First-principles data

Li4BaN2 (I41/amd) by PET-OMat-S (machine-learned potential) → atomic volume 15.2 Å3/atom
Ir₃RhO₈ (P2/m), neutral missing Ir atom (VIr) (site 1 of 2), 24-atom cell by DFT (PBE) → density of states within about 0.4 eV of the Fermi energy 0.569 states/eV per atom
Co₄NbTa (F4̄3m), neutral antisite Ta on the Co sublattice (TaCo), 24-atom cell, from the pure elements by DFT (PBE) → ΔEf 0.62 eV
MoW (C2/m) by PET-MAD-S 1.6 (machine-learned potential) → atomic volume 15.9 Å3/atom